First-principles data

VASP (HSE06 single points, Freysoldt) predicts that a fourfold-coordinated vacancy in HfO2 at Δμ(O) = −2.6 eV (remark: Fermi level 2 eV below the conduction edge) has a defect formation energy of 3.95 eV.